GeSb2Se5 [Pbam, orthorhombic] by r2SCAN+rVV10 → E_f -0.1 eV/atom
ScKr2F7 [P4mm, tetragonal], (2 1 0) surface plane by DFT (r2SCAN) (remark: may be polar) → surface energy 0.2 J m⁻²
MnZn2As2 [P4_2/nmc, tetragonal] by DFT (r2SCAN) → E_f -0.3 eV/atom
Ta2MoO6 [P-31m, trigonal] by r2SCAN+U → volume 12 Å^3/atom
LaNiInRuO6 [P2_1, monoclinic] by r2SCAN+U → volume 12 Å^3/atom
Y3B [R-3m, rhombohedral] by DFT (r2SCAN) → E_f -0.2 eV/atom
Cs2CaCl4 [I4/mmm, tetragonal] by r2SCAN0 → E_f -2.6 eV/atom
Mn4AlSnGe [P6/mmm, hexagonal] by DFT (r2SCAN) → magnetization M 0.0 μ_B/atom
PdSi6 [Cm, monoclinic] by DFT (r2SCAN) → density ρ 3.45 g/cm³, energy relative to competing phases 64 meV per atom, cohesive energy E_c 4.67 eV/atom, density of states at the Fermi level 0.12 per eV per atom
YMgFeCoGe2 [P-4m2, tetragonal] by DFT (r2SCAN) → maximum atomic magnetic moment μ_max 2.84 μB, magnetization 0.00 T, absolute value of the spin polarization at E_F 0.00 %, energetic preference for ferromagnetism over the lowest-lying alternative ordering -10 meV per magnetic atom
MoGa2B [Cmmm, orthorhombic] by DFT (r2SCAN) → E_f -0.1 eV/atom
CuSiO3 (copper metasilicate) [Pmma, orthorhombic] by r2SCAN+U → maximum atomic magnetic moment μ_max 0.72 μB, magnetization 0.00 T, energetic preference for ferromagnetism over the lowest-lying alternative ordering -7 meV per magnetic atom
CuAu2O4 [Fddd, orthorhombic] by DFT (r2SCAN) → magnetization M 0.0 μ_B/atom
MnTc3O8 [C2/m, monoclinic], (2 0 -1) surface plane by DFT (r2SCAN) → surface energy 1.0 J m⁻²
Mn2NiGe [I-4m2, tetragonal] by DFT (r2SCAN) → volume 13 Å^3/atom
YAuRu2O6 [Cm, monoclinic] by DFT (r2SCAN) → density ρ 7.43 g/cm³, energy relative to competing phases 94 meV per atom, cohesive energy E_c 5.36 eV/atom, density of states at the Fermi level 0.15 per eV per atom
Tl2Te3O7 [P-1] by r2SCAN+rVV10 → density ρ 7.12 g/cm³, energy relative to competing phases 3 meV per atom, cohesive energy E_c 3.76 eV/atom
Sr2CoN2 [I4/mmm, tetragonal], double counting: following, bands: r2scan, kelvin: 600 by r2SCAN+DMFT at 600 K, paramagnetic → DMFT bandgap E_g in the PM phase 1.9 eV, largest PM-state long-lived site magnetic moment along one axis calculated with DMFT 2.70 μB, maximum instantaneous local moment along a single axis (DMFT) 2.81 μB
Ta4Ge [P1, triclinic] by DFT (r2SCAN) → density ρ 15.08 g/cm³, energy relative to competing phases 53 meV per atom, cohesive energy E_c 7.35 eV/atom, density of states at the Fermi level 0.57 per eV per atom
TaFe2Rh [F-43m, cubic] by DFT (r2SCAN) → density ρ 11.76 g/cm³, energy relative to competing phases 105 meV per atom, cohesive energy E_c 5.85 eV/atom, density of states at the Fermi level 0.69 per eV per atom
TiCuSb [F-43m, cubic] by r2SCAN+rVV10 → density ρ 6.95 g/cm³, cohesive energy E_c 4.08 eV/atom, density of states at the Fermi level 0.823 per eV per atom
InBi (indium bismuthide) [P4_2/mnm, tetragonal] by r2SCAN+rVV10 → density ρ 6.72 g/cm³, cohesive energy E_c 2.56 eV/atom, density of states at the Fermi level 0.011 per eV per atom
Ni2Sn3O8 [R-3m] by r2SCAN+U → magnetization M 0.0 μ_B/atom
Er3Ni4Ge4 [Immm, orthorhombic] by DFT (r2SCAN) (remark: 4f moments left out) → magnetization M 0.0 μ_B/atom